{"compound": "ordered In0.125Al0.875N", "space_group": "Cm", "system": "interstitial As, chemically ordered alloy, elemental reservoirs (Δμi = 0 for all species)", "method": "HSE06", "remark": "a lower state may be missing; the guest may have taken a host atom's site; an unsure finite-size correction; not checked against measurements", "defect formation energy of the +5 charge state for EF at the valence band edge [eV]": -0.66}
{"compound": "B-Ta2O5", "space_group": "C2/c", "system": "Li on Ta's site, in the growth that favours it most, with chemical potentials relative to the elements of -3.48 eV for Li and -8.07 eV for Ta", "method": "r2SCAN with HSE06 band edges", "remark": "not checked against measurements", "defect formation energy of the +2 charge state for EF at the valence band edge [eV]": 3.94, "defect formation energy of the +1 charge state for EF at the valence band edge [eV]": 4.74, "defect formation energy of the 0 charge state for EF at the valence band edge [eV]": 6.14, "defect formation energy of the -1 charge state for EF at the valence band edge [eV]": 7.79, "defect formation energy of the -3 charge state for EF at the valence band edge [eV]": 11.52, "defect formation energy of the -4 charge state for EF at the valence band edge [eV]": 13.16}
{"compound": "α-Si3N4", "space_group": "P31c", "system": "Se incorporated on the N sublattice, 6c Wyckoff site, 3-fold coordinated by silicon at 1.73 Å on average, optimal growth conditions for incorporation, selenium and nitrogen chemical potentials of -0.77 and -2.23 eV relative to the pure elements", "method": "r2SCAN with HSE06 band edges", "remark": "not converged with the cell's size; an unsure finite-size correction; not checked against measurements", "defect formation energy of the -3 charge state for EF at the valence band edge [eV]": 19.66, "defect formation energy of the -4 charge state for EF at the valence band edge [eV]": 25.94, "defect formation energy of the -5 charge state for EF at the valence band edge [eV]": 32.61}
{"compound": "zinc-blende InAs", "system": "Be incorporated on the In sublattice, best-case growth conditions for incorporation, μ_Be = -0.11 eV and μ_In = -0.42 eV with the elemental standard states as zero", "method": "r2SCAN+rVV10 with HSE06 band edges", "remark": "not checked against measurements", "defect formation energy of the -1 charge state for EF at the valence band edge [eV]": 0.82, "formation energy ΔEf with the Fermi level at the center of the bandgap [eV]": 0.61}
{"compound": "ordered GeSe0.75S0.25", "space_group": "P-1", "system": "Cl incorporated on the S sublattice, ordered alloy, under the most favorable growth conditions for the defect, Δμ_Cl = -1.44 eV and Δμ_S = -0.6 eV relative to the elemental phases", "method": "r2SCAN+rVV10 with HSE06 band edges", "remark": "not checked against measurements", "defect formation energy of the +1 charge state for EF at the valence band edge [eV]": 0.12, "formation energy ΔEf with the Fermi level at the center of the bandgap [eV]": 0.85}
{"compound": "ZnTe", "space_group": "F-43m", "system": "interstitial Cu, at the chemical-potential limit giving the lowest formation energy, Δμ(Cu) = 0 eV (elemental reference)", "method": "r2SCAN+rVV10 with HSE06 band edges", "remark": "a lower state may be missing; the guest may have taken a host atom's site; not checked against measurements", "defect formation energy of the -1 charge state for EF at the valence band edge [eV]": 4.04}
{"compound": "anatase TiO2", "system": "interstitial Zn, at the chemical-potential limit giving the lowest formation energy, Δμ(Zn) = 0 eV (elemental reference)", "method": "r2SCAN with HSE06 band edges", "remark": "a lower state may be missing; not checked against measurements", "defect formation energy of the +2 charge state for EF at the valence band edge [eV]": -5.69, "formation energy ΔEf with the Fermi level at the center of the bandgap [eV]": -2.06}
{"compound": "α-Al2O3", "system": "interstitial Ar, at the chemical-potential limit giving the lowest formation energy, Δμ(Ar) = 0 eV (elemental reference)", "method": "r2SCAN with HSE06 band edges", "remark": "a lower state may be missing; not checked against measurements", "defect formation energy of the +1 charge state for EF at the valence band edge [eV]": 10.22, "defect formation energy of the 0 charge state for EF at the valence band edge [eV]": 12.70, "defect formation energy of the -1 charge state for EF at the valence band edge [eV]": 20.92, "defect formation energy of the -2 charge state for EF at the valence band edge [eV]": 28.61, "formation energy ΔEf with the Fermi level at the center of the bandgap [eV]": 12.70}
{"compound": "ZrO2", "space_group": "Pca21", "system": "N on O's site, on the 4a site with 3 Zr + 1 O neighbours at a mean 2.23 Å, with the pure elements as reservoirs", "method": "HSE06", "remark": "an unsure finite-size correction; not checked against measurements", "defect formation energy of the +5 charge state for EF at the valence band edge [eV]": -1.72}
{"compound": "rhombohedral Sb2Te3", "system": "Ti incorporated on the Sb sublattice, best-case growth conditions for incorporation, μ_Ti = -2.06 eV and μ_Sb = 0 eV with the elemental standard states as zero", "method": "r2SCAN+rVV10 with HSE06 band edges", "remark": "an unsure finite-size correction; not checked against measurements", "defect formation energy of the +1 charge state for EF at the valence band edge [eV]": 0.34, "defect formation energy of the 0 charge state for EF at the valence band edge [eV]": 0.56, "formation energy ΔEf with the Fermi level at the center of the bandgap [eV]": 0.55}
{"compound": "LiNbO3-type LiTaO3", "system": "interstitial Ar, at the chemical-potential limit giving the lowest formation energy, Δμ(Ar) = 0 eV (elemental reference)", "method": "r2SCAN with HSE06 band edges", "remark": "a lower state may be missing; the guest may have taken a host atom's site; an unsure finite-size correction; not checked against measurements", "defect formation energy of the +4 charge state for EF at the valence band edge [eV]": -1.00}
{"compound": "1T-HfS2", "system": "interstitial Na, at the chemical-potential limit giving the lowest formation energy, Δμ(Na) = -1.61 eV (elemental reference)", "method": "r2SCAN+rVV10 with HSE06 band edges + a hydrogenic model with r2SCAN's band mass", "remark": "a lower state may be missing; not checked against measurements", "defect formation energy of the 0 charge state for EF at the valence band edge [eV]": 0.50}
{"compound": "wurtzite ZnO", "space_group": "P63mc", "system": "interstitial P, with the pure elements as reservoirs", "method": "HSE06", "remark": "a lower state may be missing; not checked against measurements", "defect formation energy of the +1 charge state for EF at the valence band edge [eV]": 1.74}
{"compound": "hexagonal GeO2", "system": "interstitial Ti, atoms exchanged with reservoirs of the pure elements", "method": "HSE06", "remark": "a lower state may be missing; a hybrid suits this metal reservoir poorly; not checked against measurements", "defect formation energy of the 0 charge state for EF at the valence band edge [eV]": -0.99}
{"compound": "C", "space_group": "Fd-3m", "system": "Li substitutional, atoms exchanged with reservoirs of the pure elements", "method": "HSE06", "remark": "not checked against measurements", "defect formation energy of the -3 charge state for EF at the valence band edge [eV]": 18.66}
{"compound": "cubic Y2O3", "space_group": "Ia-3", "system": "N incorporated on the O sublattice, best-case growth conditions for incorporation, μ_N = -1.03 eV and μ_O = -4.53 eV with the elemental standard states as zero", "method": "r2SCAN with HSE06 band edges", "remark": "not checked against measurements", "defect formation energy of the +3 charge state for EF at the valence band edge [eV]": -2.12, "defect formation energy of the +2 charge state for EF at the valence band edge [eV]": -1.00, "defect formation energy of the +1 charge state for EF at the valence band edge [eV]": 0.77, "defect formation energy of the 0 charge state for EF at the valence band edge [eV]": 2.20, "defect formation energy of the -1 charge state for EF at the valence band edge [eV]": 4.66, "formation energy ΔEf with the Fermi level at the center of the bandgap [eV]": 1.83}